{"formula": "tetragonal intermetallic MgIrSn4", "sg": "#140", "xc": "r²SCAN", "Drude plasma frequency [eV]": 3.89, "rms Fermi velocity ⟨v_F²⟩^(1/2) [×10⁵ m/s]": 5.33, "ρ0 × λ [×10⁻¹⁶ Ω m²]": 19.4, "smallest principal plasma frequency [eV]": 2.82, "maximum plasma frequency [eV]": 5.43, "ρλ along the most favorable axis [×10⁻¹⁶ Ω m²]": 11.3}
{"formula": "orthorhombic yttrium rhodium boride YRh2B", "sg": "#63", "xc": "r²SCAN", "Drude plasma frequency [eV]": 2.91, "rms Fermi velocity ⟨v_F²⟩^(1/2) [×10⁵ m/s]": 4.12, "ρ0 × λ [×10⁻¹⁶ Ω m²]": 26.9, "smallest principal plasma frequency [eV]": 2.88, "maximum plasma frequency [eV]": 2.95, "ρλ along the most favorable axis [×10⁻¹⁶ Ω m²]": 25.6}
{"formula": "monoclinic intermetallic Y2Co2Zn3", "sg": "#12", "xc": "r²SCAN", "Drude plasma frequency [eV]": 2.28, "rms Fermi velocity ⟨v_F²⟩^(1/2) [×10⁵ m/s]": 2.65, "ρ0 × λ [×10⁻¹⁶ Ω m²]": 29.0, "smallest principal plasma frequency [eV]": 1.43, "maximum plasma frequency [eV]": 3.04, "ρλ along the most favorable axis [×10⁻¹⁶ Ω m²]": 18.2}
{"formula": "hexagonal intermetallic Sc3Ni2IrAl3", "sg": "#189", "xc": "r²SCAN", "Drude plasma frequency [eV]": 3.59, "rms Fermi velocity ⟨v_F²⟩^(1/2) [×10⁵ m/s]": 3.26, "ρ0 × λ [×10⁻¹⁶ Ω m²]": 13.3, "smallest principal plasma frequency [eV]": 2.40, "maximum plasma frequency [eV]": 5.21, "ρλ along the most favorable axis [×10⁻¹⁶ Ω m²]": 6.63}
{"formula": "Sc6In2C", "sg": "Fm-3m", "xc": "r²SCAN", "Drude plasma frequency [eV]": 2.10, "rms Fermi velocity ⟨v_F²⟩^(1/2) [×10⁵ m/s]": 2.44, "ρ0 × λ [×10⁻¹⁶ Ω m²]": 28.5, "transport spin polarization [%]": 40}
{"formula": "monoclinic yttrium cobalt phosphide YCo3P2", "sg": "#12", "xc": "r²SCAN", "Drude plasma frequency [eV]": 1.99, "rms Fermi velocity ⟨v_F²⟩^(1/2) [×10⁵ m/s]": 2.38, "ρ0 × λ [×10⁻¹⁶ Ω m²]": 31.2, "smallest principal plasma frequency [eV]": 1.06, "maximum plasma frequency [eV]": 2.37, "ρλ along the most favorable axis [×10⁻¹⁶ Ω m²]": 22.2}
{"formula": "tetragonal palladium zinc antimonide Pd6ZnSb", "sg": "#123", "xc": "r²SCAN", "Drude plasma frequency [eV]": 3.78, "rms Fermi velocity ⟨v_F²⟩^(1/2) [×10⁵ m/s]": 3.57, "ρ0 × λ [×10⁻¹⁶ Ω m²]": 14.3, "smallest principal plasma frequency [eV]": 3.58, "maximum plasma frequency [eV]": 3.88, "ρλ along the most favorable axis [×10⁻¹⁶ Ω m²]": 13.6}
{"formula": "tetragonal lanthanum copper silicide LaCu3Si", "sg": "#107", "xc": "r²SCAN", "Drude plasma frequency [eV]": 4.53, "rms Fermi velocity ⟨v_F²⟩^(1/2) [×10⁵ m/s]": 4.65, "ρ0 × λ [×10⁻¹⁶ Ω m²]": 13.1, "smallest principal plasma frequency [eV]": 4.39, "maximum plasma frequency [eV]": 4.82, "ρλ along the most favorable axis [×10⁻¹⁶ Ω m²]": 12.9}
{"formula": "cubic intermetallic La2RuGa6", "sg": "#225", "xc": "r²SCAN", "Drude plasma frequency [eV]": 3.55, "rms Fermi velocity ⟨v_F²⟩^(1/2) [×10⁵ m/s]": 3.92, "ρ0 × λ [×10⁻¹⁶ Ω m²]": 17.2}
{"formula": "Ta8Pt", "sg": "Fmmm", "xc": "r²SCAN", "Drude plasma frequency [eV]": 4.36, "rms Fermi velocity ⟨v_F²⟩^(1/2) [×10⁵ m/s]": 3.96, "ρ0 × λ [×10⁻¹⁶ Ω m²]": 11.3, "smallest principal plasma frequency [eV]": 4.13, "maximum plasma frequency [eV]": 4.61, "ρλ along the most favorable axis [×10⁻¹⁶ Ω m²]": 10.4}
{"formula": "orthorhombic intermetallic HfRuAl", "sg": "#63", "xc": "r²SCAN", "Drude plasma frequency [eV]": 4.67, "rms Fermi velocity ⟨v_F²⟩^(1/2) [×10⁵ m/s]": 5.29, "ρ0 × λ [×10⁻¹⁶ Ω m²]": 12.8, "smallest principal plasma frequency [eV]": 3.76, "maximum plasma frequency [eV]": 5.81, "ρλ along the most favorable axis [×10⁻¹⁶ Ω m²]": 9.52}
{"formula": "tetragonal intermetallic SrTiPd6", "sg": "#123", "xc": "r²SCAN", "Drude plasma frequency [eV]": 3.12, "rms Fermi velocity ⟨v_F²⟩^(1/2) [×10⁵ m/s]": 3.83, "ρ0 × λ [×10⁻¹⁶ Ω m²]": 22.6, "smallest principal plasma frequency [eV]": 2.94, "maximum plasma frequency [eV]": 3.46, "ρλ along the most favorable axis [×10⁻¹⁶ Ω m²]": 22.0}
{"formula": "HfPdPt2", "sg": "P4/mmm", "xc": "r²SCAN", "Drude plasma frequency [eV]": 2.51, "rms Fermi velocity ⟨v_F²⟩^(1/2) [×10⁵ m/s]": 6.87, "ρ0 × λ [×10⁻¹⁶ Ω m²]": 63.3, "smallest principal plasma frequency [eV]": 2.46, "maximum plasma frequency [eV]": 2.59, "ρλ along the most favorable axis [×10⁻¹⁶ Ω m²]": 56.0}
{"formula": "TaMn3Pt12", "sg": "P4/mmm", "xc": "r²SCAN", "Drude plasma frequency [eV]": 3.62, "rms Fermi velocity ⟨v_F²⟩^(1/2) [×10⁵ m/s]": 3.43, "ρ0 × λ [×10⁻¹⁶ Ω m²]": 14.6, "smallest principal plasma frequency [eV]": 3.23, "maximum plasma frequency [eV]": 3.80, "ρλ along the most favorable axis [×10⁻¹⁶ Ω m²]": 13.2}
{"formula": "monoclinic intermetallic Ta2NbZn", "sg": "#11", "xc": "r²SCAN", "Drude plasma frequency [eV]": 4.17, "rms Fermi velocity ⟨v_F²⟩^(1/2) [×10⁵ m/s]": 3.64, "ρ0 × λ [×10⁻¹⁶ Ω m²]": 11.3, "smallest principal plasma frequency [eV]": 3.58, "maximum plasma frequency [eV]": 4.71, "ρλ along the most favorable axis [×10⁻¹⁶ Ω m²]": 8.72}
{"formula": "tetragonal intermetallic Sc4Co3Au", "sg": "#123", "xc": "r²SCAN", "Drude plasma frequency [eV]": 3.55, "rms Fermi velocity ⟨v_F²⟩^(1/2) [×10⁵ m/s]": 4.53, "ρ0 × λ [×10⁻¹⁶ Ω m²]": 20.1, "smallest principal plasma frequency [eV]": 1.33, "maximum plasma frequency [eV]": 4.25, "ρλ along the most favorable axis [×10⁻¹⁶ Ω m²]": 14.7}
{"formula": "tetragonal intermetallic Sc6MgAl", "sg": "#123", "xc": "r²SCAN", "Drude plasma frequency [eV]": 2.62, "rms Fermi velocity ⟨v_F²⟩^(1/2) [×10⁵ m/s]": 2.47, "ρ0 × λ [×10⁻¹⁶ Ω m²]": 19.9, "smallest principal plasma frequency [eV]": 2.16, "maximum plasma frequency [eV]": 2.82, "ρλ along the most favorable axis [×10⁻¹⁶ Ω m²]": 17.0}
{"formula": "monoclinic intermetallic V2Mo6Al", "sg": "#12", "xc": "r²SCAN", "Drude plasma frequency [eV]": 3.37, "rms Fermi velocity ⟨v_F²⟩^(1/2) [×10⁵ m/s]": 2.92, "ρ0 × λ [×10⁻¹⁶ Ω m²]": 14.0, "smallest principal plasma frequency [eV]": 2.88, "maximum plasma frequency [eV]": 3.66, "ρλ along the most favorable axis [×10⁻¹⁶ Ω m²]": 12.1}
{"formula": "tetragonal intermetallic LaMg4Ir2", "sg": "#136", "xc": "r²SCAN", "Drude plasma frequency [eV]": 3.67, "rms Fermi velocity ⟨v_F²⟩^(1/2) [×10⁵ m/s]": 5.76, "ρ0 × λ [×10⁻¹⁶ Ω m²]": 22.8, "smallest principal plasma frequency [eV]": 3.40, "maximum plasma frequency [eV]": 3.79, "ρλ along the most favorable axis [×10⁻¹⁶ Ω m²]": 21.3}
{"formula": "hexagonal strontium platinum germanide Sr2Pt12Ge7", "sg": "#174", "xc": "r²SCAN", "Drude plasma frequency [eV]": 2.58, "rms Fermi velocity ⟨v_F²⟩^(1/2) [×10⁵ m/s]": 3.59, "ρ0 × λ [×10⁻¹⁶ Ω m²]": 29.2, "smallest principal plasma frequency [eV]": 2.39, "maximum plasma frequency [eV]": 2.92, "ρλ along the most favorable axis [×10⁻¹⁶ Ω m²]": 23.6}
{"formula": "Au5Al4", "sg": "Immm", "xc": "r²SCAN", "Drude plasma frequency [eV]": 5.58, "rms Fermi velocity ⟨v_F²⟩^(1/2) [×10⁵ m/s]": 9.48, "ρ0 × λ [×10⁻¹⁶ Ω m²]": 15.7, "smallest principal plasma frequency [eV]": 4.41, "maximum plasma frequency [eV]": 6.73, "ρλ along the most favorable axis [×10⁻¹⁶ Ω m²]": 11.3}
{"formula": "hexagonal strontium platinum phosphide SrPt2P", "sg": "#180", "xc": "r²SCAN", "Drude plasma frequency [eV]": 2.58, "rms Fermi velocity ⟨v_F²⟩^(1/2) [×10⁵ m/s]": 3.46, "ρ0 × λ [×10⁻¹⁶ Ω m²]": 27.8, "smallest principal plasma frequency [eV]": 2.46, "maximum plasma frequency [eV]": 2.79, "ρλ along the most favorable axis [×10⁻¹⁶ Ω m²]": 25.6}
{"formula": "tetragonal intermetallic Ti5VCo4", "sg": "#123", "xc": "r²SCAN", "Drude plasma frequency [eV]": 3.35, "rms Fermi velocity ⟨v_F²⟩^(1/2) [×10⁵ m/s]": 2.96, "ρ0 × λ [×10⁻¹⁶ Ω m²]": 14.8, "smallest principal plasma frequency [eV]": 2.21, "maximum plasma frequency [eV]": 3.79, "ρλ along the most favorable axis [×10⁻¹⁶ Ω m²]": 11.8}
{"formula": "Tb2Ti3Si4", "sg": "P41212", "xc": "r²SCAN", "Drude plasma frequency [eV]": 1.70, "rms Fermi velocity ⟨v_F²⟩^(1/2) [×10⁵ m/s]": 1.82, "ρ0 × λ [×10⁻¹⁶ Ω m²]": 33.3, "smallest principal plasma frequency [eV]": 1.27, "maximum plasma frequency [eV]": 1.87, "ρλ along the most favorable axis [×10⁻¹⁶ Ω m²]": 27.9}
{"formula": "AuTiS2", "sg": "R-3m", "xc": "r²SCAN", "Drude plasma frequency [eV]": 3.73, "rms Fermi velocity ⟨v_F²⟩^(1/2) [×10⁵ m/s]": 4.97, "ρ0 × λ [×10⁻¹⁶ Ω m²]": 17.9, "smallest principal plasma frequency [eV]": 3.60, "maximum plasma frequency [eV]": 3.98, "ρλ along the most favorable axis [×10⁻¹⁶ Ω m²]": 17.7}
{"formula": "BaCu2SbAs", "sg": "P4/nmm", "xc": "r²SCAN", "Drude plasma frequency [eV]": 4.37, "rms Fermi velocity ⟨v_F²⟩^(1/2) [×10⁵ m/s]": 6.62, "ρ0 × λ [×10⁻¹⁶ Ω m²]": 18.4, "smallest principal plasma frequency [eV]": 2.35, "maximum plasma frequency [eV]": 5.09, "ρλ along the most favorable axis [×10⁻¹⁶ Ω m²]": 13.7}
{"formula": "LaPtZnGe2", "sg": "I-4m2", "xc": "r²SCAN", "Drude plasma frequency [eV]": 4.17, "rms Fermi velocity ⟨v_F²⟩^(1/2) [×10⁵ m/s]": 7.32, "ρ0 × λ [×10⁻¹⁶ Ω m²]": 21.2, "smallest principal plasma frequency [eV]": 3.65, "maximum plasma frequency [eV]": 4.41, "ρλ along the most favorable axis [×10⁻¹⁶ Ω m²]": 20.2}
{"formula": "tetragonal intermetallic FeRhAl2", "sg": "#123", "xc": "r²SCAN", "Drude plasma frequency [eV]": 2.91, "rms Fermi velocity ⟨v_F²⟩^(1/2) [×10⁵ m/s]": 4.99, "ρ0 × λ [×10⁻¹⁶ Ω m²]": 30.4, "smallest principal plasma frequency [eV]": 2.70, "maximum plasma frequency [eV]": 3.30, "ρλ along the most favorable axis [×10⁻¹⁶ Ω m²]": 25.2}
{"formula": "hexagonal intermetallic MgAg5", "sg": "#189", "xc": "r²SCAN", "Drude plasma frequency [eV]": 8.05, "rms Fermi velocity ⟨v_F²⟩^(1/2) [×10⁵ m/s]": 12.5, "ρ0 × λ [×10⁻¹⁶ Ω m²]": 9.90, "smallest principal plasma frequency [eV]": 7.87, "maximum plasma frequency [eV]": 8.38, "ρλ along the most favorable axis [×10⁻¹⁶ Ω m²]": 9.47}
{"formula": "tetragonal calcium bismuth iron oxide CaBiFe2O6", "sg": "#107", "xc": "r²SCAN+U", "Drude plasma frequency [eV]": 1.89, "rms Fermi velocity ⟨v_F²⟩^(1/2) [×10⁵ m/s]": 4.83, "ρ0 × λ [×10⁻¹⁶ Ω m²]": 70.8, "smallest principal plasma frequency [eV]": 0.57, "maximum plasma frequency [eV]": 3.18, "ρλ along the most favorable axis [×10⁻¹⁶ Ω m²]": 25.8}
{"formula": "monoclinic intermetallic ScTi2Zn2", "sg": "#12", "xc": "r²SCAN", "Drude plasma frequency [eV]": 2.13, "rms Fermi velocity ⟨v_F²⟩^(1/2) [×10⁵ m/s]": 2.50, "ρ0 × λ [×10⁻¹⁶ Ω m²]": 28.9, "smallest principal plasma frequency [eV]": 1.37, "maximum plasma frequency [eV]": 2.90, "ρλ along the most favorable axis [×10⁻¹⁶ Ω m²]": 16.8}
{"formula": "tetragonal intermetallic MoAuAl2", "sg": "#123", "xc": "r²SCAN", "Drude plasma frequency [eV]": 4.36, "rms Fermi velocity ⟨v_F²⟩^(1/2) [×10⁵ m/s]": 6.62, "ρ0 × λ [×10⁻¹⁶ Ω m²]": 19.0, "smallest principal plasma frequency [eV]": 4.25, "maximum plasma frequency [eV]": 4.56, "ρλ along the most favorable axis [×10⁻¹⁶ Ω m²]": 18.9}